The reaction MoCl4* → MoCl3* + Cl* (further dissociation; following MoCl5 → MoCl4* + Cl*; the grafted Mo is bonded to one Ru of the surface) on bare Ru(0001) (1.01 nm² cell) was studied in transition-state theory on RPBE//r2SCAN+rVV10 (remark: not checked against measurements), where its log₁₀ of the first-order rate constant for barrier crossing at 100 °C, in s⁻¹ equals 10.2, its log₁₀ of the first-order rate constant for barrier crossing at 200 °C, in s⁻¹ equals 10.8, its log₁₀ of the first-order rate constant for barrier crossing at 300 °C, in s⁻¹ equals 11.2 and its log₁₀ of the first-order rate constant for barrier crossing at 400 °C, in s⁻¹ equals 11.4.
Within one-shot HSE06 on r2SCAN+rVV10 orbitals and geometries, an isolated slab with 8 metal-atom layers built from bulk ferroelectric Pca21 HfO₂ in the (001) orientation ([001] polar axis, 1×2 in-plane supercell, 1 extra O²⁻ on the positive surface and 1 missing from the negative surface per 52 Å²) (remark: not checked against measurements; the k-mesh can miss a band edge) is found to have an E_vac − E_CBM(bulk) at the positive polar face of 2.15 eV and a χ (bulk CBM, P⁻ surface) of 2.15 eV.
Within r2SCAN, the three-layer (111) twin lamella in Si (Fd3̄m) (for the pair of bounding faces) is found to have a normal displacement across the fault (positive for expansion) of 0.033 Å.
Within r2SCAN+rVV10 on rescaled rev-vdW-DF2 geometries, F in place of one Al atom 4.7 Å below the Al-terminated θ-CuAl2(001) surface (F relaxes off the site) (remark: the same calculation in rev-vdW-DF2 missed its lab check on pure metals) is found to have an E_sub (F from HF(g) − ½H₂(g), Al to Al(s)) of 0.23 eV.
the tetragonal (P42/nmc) phase of ZrO₂ doped with Be on 3.12% of cation sites, with 1.56% of the O sites vacant for charge compensation (polar-phase (001) in-plane lattice, ε∥ = 0%, this phase in its lowest-energy epitaxial orientation, single quasirandom Zr₃₁BeO₆₃ supercell) was studied in r2SCAN (remark: not checked against measurements; the tetragonal cell is distorted, and is tetragonal only on average), where its shortest pseudocubic lattice parameter equals 5.089 Å, its intermediate pseudocubic lattice constant equals 5.098 Å and its length of the longest pseudocubic cell edge equals 5.286 Å.
Within r2SCAN, antisite C on the Si sublattice complexed with the H interstitial in 4H-SiC (4H polytype, charge 0, Cs symmetry, local vibrational mode: the 4th highest of 5, mostly of atoms other than the defect's H and C, in a phonon gap) (remark: its lab check passed, but had no case like this) is found to have a harmonic vibrational frequency shift on substituting ¹³C for the defect's ¹²C of -1.4 1/cm and a ¹²C→¹³C isotope shift of the harmonic frequency for one C atom 1.58 Å from the defect's C of -14.9 1/cm.
Within HSE06 on r2SCAN geometries, an O atom (of a hydroxyl; neighbours Ga at 2.04 Å (which has 5 O), In at 2.26 Å (5 O), In at 2.42 Å (6 O); H at 0.976 Å; 0.98 Å from the defect) at interstitial H (charge +1; as a hydroxyl; nearest metals Ga at 2.5 Å, In at 2.8 Å, In at 2.9 Å, In at 3.0 Å and In at 3.0 Å) in low-density a-InGaZnO₄ (ρ = 4.75 g/cm³) (remark: such values missed their lab check; a learned potential made the glass; includes a lasting rearrangement of the glass) is found to have a NQCC C_Q for ¹⁷O of -5.44 MHz and an asymmetry parameter η of the electric field gradient tensor of 0.47.
The F-O complex (off-center substitutional F at the Mo site, interstitial O) in Mo (Im3̄m) (supercell: 108 sites, separation: 2.58 Å, shared host neighbors: none, Mo neighbors: 4 for F, 5 for O) was studied in r2SCAN (remark: not checked against measurements; may include binding to the vacancy beside F; the interaction reaches far, so further shells and periodic images may matter), where its binding energy (positive for attraction) equals 1.341 eV.
An In atom (bonded to 5 O; 2.73 Å from the defect) at interstitial H (charge -1; as H on metal; nearest metals Zn at 1.7 Å, In at 1.8 Å, In at 2.7 Å, Zn at 3.3 Å and In at 3.4 Å) in amorphous In-Ga-Zn-O (In:Ga:Zn = 1:3:6) was studied in r2SCAN (remark: such values missed their lab check, which had only other elements; a learned potential made the glass; usually not the lowest form at this charge), where its indium-115 quadrupolar coupling C_Q equals 190 MHz and its asymmetry parameter η of the electric field gradient tensor equals 0.80.
A surface O atom (bonded to H and Al, and to Si of the adsorbate; 0.1 Å below the adsorbate-free surface's top heavy atom) beside intact adsorbed SiH2I2 on amorphous Al₂O₃ with a surface OH density of 7.2 nm⁻² (surface coverage 0.90 nm⁻²) was studied in r2SCAN ΔSCF on r2SCAN+rVV10 geometries (remark: its lab check passed, but had no case like this; one small patch, and a learned potential made the glass; the surface is metastable, as it has a lower form; partly dissociated, with a bond stretched by over 18%; a bond of the surface opens), where its O 1s core-level binding energy (CLBE, from the surface's pre-adsorption vacuum level, aligned to one measured peak) equals 538.84 eV, its O 1s binding energy shift relative to the substrate peak equals 2.80 eV, its initial-state component of the O 1s binding energy shift with respect to the substrate line equals 2.15 eV and its screening component of the substrate-referenced oxygen 1s binding-energy shift equals 0.65 eV.
Within rev-vdW-DF2, the reaction cyclo[C(CH3)(O)CHCHCHCH]* → (MeCp)* + O* on Ir(111) (remark: not checked against measurements) is found to have a ΔrE for separately adsorbed species of -0.41 eV.
The reaction O-H* + TiCl4 → O-TiCl3* + HCl (first ligand exchange) on hydroxylated m-ZrO₂(1̄11) (4.5 bridging OH nm⁻²) (cell cross-section 1.33 nm² parallel to the surface) was studied in r2SCAN+rVV10 (remark: this method missed its lab check on barriers), where its activation barrier from the adsorbed state equals 0.84 eV, its saddle-point energy relative to the separated reactants equals -2.03 eV, its reverse reaction barrier relative to the adsorbed product state equals 0.36 eV and its overall kinetic barrier for reaction and desorption (largest cumulative climb between any state and a later one) equals 0.93 eV.
a two-atom system of uncharged Ga and Bi in free space (lowest-energy electronic state found) was studied in scalar-relativistic r2SCAN, where its HOMO eigenvalue at an interatomic distance of 1.4 Å equals -6.36 eV, its HOMO eigenvalue at an interatomic distance of 1.5 Å equals -6.16 eV, its HOMO eigenvalue at an interatomic distance of 1.6 Å equals -5.97 eV, its HOMO eigenvalue at an interatomic distance of 1.8 Å equals -5.63 eV, its HOMO eigenvalue at an interatomic distance of 2 Å equals -5.34 eV and its HOMO eigenvalue at an interatomic distance of 2.2 Å equals -5.03 eV.
Within harmonic transition-state theory on optB88-vdW//rev-vdW-DF2, cleavage of a bond to I in SiI₂OCH(CH₂N(CH₃)₂)(CH₃)* forming SiIOCH(CH₂N(CH₃)₂)(CH₃)* and I* on NiSi(111) terminated by a mixed Ni/Si layer (remark: the same calculation in rev-vdW-DF2 missed its lab check on barriers) is found to have a log10 of the rate constant of the forward reaction in s⁻¹ at 200 °C of 11.7, a log10 of the rate constant of the forward reaction in s⁻¹ at 300 °C of 11.9, a log10 of the rate constant of the forward reaction in s⁻¹ at 400 °C of 12.0 and a log10 of the reverse rate constant in s⁻¹ at 300 °C, per site at unit coverages of 8.9.
Within TASK on r2SCAN geometries, the I1 stacking fault on (0001) in AlN (P63mc) (under 2% tensile biaxial strain in the plane, repeated every 52 Å) (remark: not checked against measurements) is found to have a calculated bandgap of the fault-free crystal of 5.478 eV.
The Zn interstitial in HfZrO₄ (P2₁) (ordered alloy) was studied in DD-RSH-CAM (remark: a lower state may be missing; this method missed its lab check), where its (2+/0) transition level above the valence band equals 5.20 eV and its (2+/0) transition level below the conduction band equals 1.54 eV.
a 3-atom Rh cluster on TiN(111), with a full layer of O in the places of the next N, and H on one O in three (prior to any reaction with the substrate) was studied in r2SCAN+rVV10 (remark: this method missed its lab check; rests on an intact structure that is metastable against reacting with the surface; its magnetic state differs between methods; an idealized termination), where its energy of the heaped or upright form less the flat-lying form equals -0.31 eV.
a supported Au cluster of 2 atoms on α-SiO₂(101) (cristobalite) with 4.9 single SiOH/nm² (lowest-energy structure found, unreacted with the surface) was studied in rev-vdW-DF2 (remark: the same calculation in r2SCAN+rVV10 missed its lab check), where its per-atom dissociation energy of the supported cluster into isolated adatoms equals 1.37 eV, its E_(N−1) + E1 − EN (adsorbed clusters and isolated adatom) equals 2.75 eV, its energy per atom relative to the bulk metal equals 1.63 eV and its cohesive energy per atom of the adsorbed cluster, including its bonding to the surface, vs. free atoms (positive = bound) equals 1.74 eV.
Within ωB97M-V//ωB97X-D3(BJ), the Rh(CO)₃⁻ + SiH₃ dissociation channel of gas-phase Rh(SiH₃)(CO)₃⁻ (remark: not checked against measurements) is found to have a dissociation energy at 0 K of 2.23 eV.
a wurtzite AlN(0001) capacitor with shorted NbN(110) electrodes (film: 8 cation layers, single domain, electrodes: cubic (B1) NbN strained to film, interfaces: abrupt) was studied in r2SCAN+rVV10 (remark: not checked against measurements), where its fraction of the bulk out-of-plane polarization retained at the center of the film equals 98 %.
interstitial H in amorphous In-Zn-O with an In/Zn atomic ratio of 1/2 (N = 156 atoms, sample 6, EF − E_CBM = 0, with respect to ½H₂) was studied in HSE06 (relaxed in HSE06) (remark: a learned potential made the glass; not checked against measurements), where its E_f at the most stable site (q = +1) equals -1.15 eV and its minimum formation energy across sites in the -1 charge state, excluding non-hydride configurations at -1 equals 0.67 eV.
Within rev-vdW-DF2, B in place of one Ti atom 4.7 Å below the Si-terminated C54-TiSi2(111) surface (axes a < b < c, B relaxes off the site) (remark: the clean surface is partly reconstructed; metastable, as the impurity lies lower away from the site) is found to have a signed vertical distance of B above the clean slab's top atoms of -4.79 Å, a shift of B from its lattice site of 1.13 Å, a r(B–nearest Si) of 2.10 Å, a r(B–nearest Ti) of 2.20 Å, an AIM atomic charge q_B of -1.16 e and a maximum host-atom displacement of 0.56 Å.
Within harmonic transition-state theory on r2SCAN+rVV10//rev-vdW-DF2, the reaction Ni(CH3N(CH3)CH2C(CH3)O)(dmap)* → Ni(dmap)* + CH3N(CH3)CH2C(CH3)O* on Al/Ni-terminated NiAl(110) (dmap: 1-dimethylamino-2-propoxide) (remark: the same calculation in rev-vdW-DF2 missed its lab check on barriers; close to its periodic image, so may depend on the cell's size; no saddle was found on the path) is found to have a log10 of the rate constant of the forward reaction in s⁻¹ at 200 °C of 11.5, a log10 of the rate constant of the forward reaction in s⁻¹ at 300 °C of 11.9, a log10 of the rate constant of the forward reaction in s⁻¹ at 400 °C of 12.3 and a log10 of the reverse rate constant in s⁻¹ at 300 °C, per site at unit coverages of 10.8.
A missing Si atom in HfSiO₄ (I4₁/amd) (spin state with total moment 2 μB for defect charge -2 and 1 μB for defect charge -3) was studied in HSE06 (remark: one charge is never the lowest (negative U); the spin is unsure; the carrier changes its orbital on the way; such barriers missed their lab check, and real ones can be far lower), where its non-radiative electron-capture barrier by Marcus theory, starting from charge state -2 equals 1.59 eV and its hole capture barrier from Marcus theory (initial charge state -3) equals 0.28 eV.
Within ωB97M-V//ωB97X-D3(BJ), the gas-phase release of a singly charged oxygen cation from ReOF⁺ to form ReF (remark: not checked against measurements; a ground state's spin is unsure) is found to have a dissociation energy at 0 K of 10.96 eV.
the gas-phase reaction P(CH3)3 → P(CH3)2 + CH3 was studied in ωB97M-V//PBE0-D3(BJ), where its reaction enthalpy at 298 K equals 313.6 kJ mol⁻¹.
the reaction Ta(CH3)2* → Ta(CH3)* + CH3* on Al-terminated Al3Ta(110) was studied in harmonic transition-state theory on r2SCAN+rVV10//rev-vdW-DF2 (remark: the same calculation in rev-vdW-DF2 missed its lab check on barriers; the saddle has no imaginary mode on a rigid slab), where its log10 of the rate constant of the forward reaction in s⁻¹ at 200 °C equals 3.4, its log10 of the rate constant of the forward reaction in s⁻¹ at 300 °C equals 5.0, its log10 of the rate constant of the forward reaction in s⁻¹ at 400 °C equals 6.1 and its log10 of the reverse rate constant in s⁻¹ at 300 °C, per site at unit coverages equals 10.2.
Within CCSD(T)//ωB97X-D3(BJ), gas-phase dissociative attachment (e + ZrCl(NH₂)₃ → NH₂⁻ + ZrCl(NH₂)₂) (remark: not checked against measurements) is found to have a reaction threshold energy from thermochemistry at 0 K of 3.55 eV.
Within CCSD(T)//PBE0-D3(BJ), the gas-phase reaction CrO2Et2 → CrO2HEt + C2H4 (remark: not checked against measurements) is found to have a reaction enthalpy at 298 K of 111.9 kJ mol⁻¹.
The reaction Si-O + HF → Si-F + H-O of one molecule with one Si-O bond in porous organosilicate glass (SiCOH) with two methyl groups to three Si (modelled as Si27C18O45H54) (at one 1.62 Å bond picked for a low transition state, with the attacked Si bonded to 3 O and 1 C, and the leaving O to 2 Si at an angle of 136° to the bond) was studied in r2SCAN+rVV10 (remark: barely checked against measurements; the glass is a bond-switching model; probably about 0.2 eV too low, to judge by coupled cluster on molecules; the highest of 2 saddles), where its transition-state energy relative to the gas-phase molecule and pristine glass equals 0.61 eV and its activation energy relative to the molecule's lowest-energy state next to the bond equals 1.10 eV.
Within PBE0-D3(BJ)//ωB97X-D3(BJ), gaseous HfBr (name: hafnium monobromide) (remark: not checked against measurements) is found to have a vertical EA of 0.63 eV, an EA_ad of 0.71 eV and a VDE of the anion of 0.83 eV.
A missing O atom in sinoite (Si₂N₂O) (charge -1, spin 1/2, about C1 symmetry, nucleus: Si with 1 O at 1.64 Å and 3 N at 1.72 to 1.74 Å, 3.18 Å from the atom with the most spin) was studied in DD-PBE0 on HSE06 geometries, where its net spin within the atom's Voronoi cell equals 0.012 electrons.